With MEAM (force field), we obtain for the orthorhombic MnFe7 (100) surface in Cmmm (slab thickness = 4.2 Å) a surface energy σ of 2.4 J m-2.
Calculations on the (010) surface of CdZn2Te3 in Imm2 (6.6 Å film) with PBEsol yield a surface energy σ of 0.3 J m-2.
With LDA, we obtain for the (100) surface of MnAu2Ag6 in C2/m (11.7 Å film) (remark: doubtful: it includes the strain energy of another functional's geometry) a surface energy σ of 1.4 J m-2.
With HSE06, we obtain for the rhombohedral Bi2SbTe (11-20) surface in R-3m (slab thickness = 13.8 Å) (remark: doubtful: it includes the strain energy of another functional's geometry) a surface energy σ of 0.2 J m-2.
Calculations on the monoclinic CdZn3S3Te (010) surface in Cm (slab thickness = 9.9 Å) with PET-MAD-S 1.6+D3(BJ) (machine-learned potential) yield a surface energy σ of 0.4 J m-2.
With r2SCAN, we obtain for the (110) surface of KNa2P in Fm-3m (10.1 Å film) a surface energy σ of 0.4 J m-2.
With PBEsol, we obtain for the (010) surface of Sc4HfN5 in Immm (8.9 Å film) a surface energy σ of 1.5 J m-2.
With PBEsol, we obtain for the (110) surface of Mg5AgIn4 in P4/mmm (6.9 Å film) a surface energy σ of 0.7 J m-2.
With SOGGA, we obtain for the tetragonal HfGeTe (100) surface in P4/nmm (slab thickness = 9.6 Å) (remark: doubtful: it includes the strain energy of another functional's geometry) a surface energy σ of 1.5 J m-2.
With r2SCAN, we obtain for the hexagonal Ca2Au3Zn6 (10-10) surface in P-62m (slab thickness = 19.8 Å) a surface energy σ of 1.0 J m-2.
Calculations on the fluorite calcium difluoride (311) surface (slab thickness = 6.5 Å) with HSE06 yield a surface energy σ of 0.9 J m-2. Experiment gives CaF2 (Fm-3m) a surface energy of 0.45 J/m² (experimental).
Calculations on the orthorhombic K2LiGaAs2 (110) surface in Cmce (slab thickness = 4.8 Å) with MACE-MPA-0 (machine-learned potential) yield a surface energy σ of 0.4 J m-2.
Calculations on the tetragonal Sc5Co4Cu (110) surface in P4/mmm (slab thickness = 8.7 Å) with PBEsol yield a surface energy σ of 1.8 J m-2.
Calculations on the tetragonal MgHfPt2Sb2 (110) surface in I-42d (slab thickness = 6.7 Å) with HSE06 (remark: doubtful: it includes the strain energy of another functional's geometry) yield a surface energy σ of 1.4 J m-2.
Calculations on the (100) surface of Cs2CuAuCl2Br4 in I4/mmm (7.5 Å film) with HSEsol (remark: doubtful: it includes the strain energy of another functional's geometry) yield a surface energy σ of 0.1 J m-2.
With r2SCAN, we obtain for the (001) surface of Sc5Co2 in C2/c (12.6 Å film) a surface energy σ of 1.5 J m-2.